First-principles data

r2SCAN run on Mo (space group Im-3m) finished: density = 10.18 g/cm³, energy above competing phases = -2 meV/atom, cohesive energy = 5.62 eV/atom, states at Fermi level = 0.55 per eV per atom; vs experiment: density = 10220 kg/m³ (>99% pure), cohesive energy = 6.82 eV per atom (0 K)
r2SCAN run on LiRhAl2 (space group Fm-3m, cubic), (210) facet finished: surface energy = 1.63 J/m²
HSE06 run on PoO(TeO3) (space group Pca21, orthorhombic), carriers: electrons finished: least vertical distance from the electrons' band to the next, near its edge, in HSE06, up to 5 eV = 0.47 eV
r2SCAN run on Gd5Lu3O12 (space group R-3) (remark: the magnetic order is undecided) finished: largest atomic moment = 6.85 μB, magnetisation = 0.27 T, lead of parallel spins over the best other order = -3 meV per magnetic atom
r2SCAN run on Rb2OsO5 (space group Pnma, orthorhombic) finished: bulk modulus = 24 GPa
r2SCAN run on TiV2C2 (space group Immm, orthorhombic), neutral v_C center finished: change of the net moment by a vacancy = 0.00 μB
r2SCAN run on Sr5Nb14O28 (space group P-6, hexagonal) finished: mean surface energy of the equilibrium shape = 0.71 J/m², share of the equilibrium shape on its main form of face = 58 %, flatness of the equilibrium shape = 2.88, elongation of the equilibrium shape = 1, sphericity of the equilibrium shape = 0.76, formation energy of a 5 nm particle = -2.661 eV per atom
r2SCAN run on monoclinic CaC2-III finished: density-of-states mass of the electrons = 0.99 mₑ, density-of-states mass of the holes = 7.37 mₑ, electrons' least distance to the next band, among the states near their edge = 2.09 eV, electron mass in the lightest direction = 0.39 mₑ, electron mass in the heaviest direction = 0.64 mₑ, distance from the electrons' edge to the other spin's = 0.00 eV
r2SCANh run on Y4Bi4Sn6RuWO28 (space group P1, triclinic) finished: calculated band gap = 1.64 eV
r2SCAN run on Ag3RhF6 (space group C2/m, monoclinic) finished: formation energy = -1.46 eV per atom
PBEsol run on RbBi3O5 (space group Pc) finished: density = 7.75 g/cm³, energy above competing phases = 67 meV/atom
HSE06 run on Sb2O5 (space group Pccn, orthorhombic) finished: calculated least direct gap = 2.71 eV, density = 6.23 g/cm³; vs experiment: Sb2O5 (C2/c): density = 6.7 g/cm³
rev-vdW-DF2 run on Rb2LiCuSeS (space group Pmm2, orthorhombic) finished: volume = 23.7 Å³ per atom
HSE06 run on SrCu7Mn4GaGe3Se16 (space group P1) finished: calculated band gap = 1.27 eV
r2SCAN+U run on VSiO3 (space group R-3, rhombohedral) finished: bulk modulus = 228 GPa
r2SCAN+rVV10 run on Y3SbSe3 (space group I4132) finished: formation energy = -1.94 eV per atom
HSE06 run on MoSb2O8 (space group P2/c, monoclinic) finished: calculated band gap = 3.32 eV
r2SCAN run on BaZr2N3 (space group P-3m1, trigonal) finished: bulk modulus = 167 GPa
r2SCAN+rVV10 run on SiB4CP4 (space group Cm), (100) surface finished: surface energy = 2.55 J/m²
r2SCAN run on NaBaSb (space group P-62m, hexagonal) finished: shear modulus = 20 GPa, Young's modulus = 48 GPa
r2SCAN+rVV10 run on BiMgSbO6 (space group P321, trigonal) finished: shear modulus = 83 GPa, Young's modulus = 212 GPa
r2SCAN run on PbTaO2N (space group P31) finished: shear modulus = 68 GPa, Young's modulus = 172 GPa
r2SCAN+rVV10 run on NaGd2O2 (space group I4/mmm, tetragonal) finished: magnetic moment = 0.00 μB per atom
r2SCAN run on PbAu2O4 (space group I41/a, tetragonal), (101) facet (remark: may be polar) finished: surface energy = 1.17 J/m²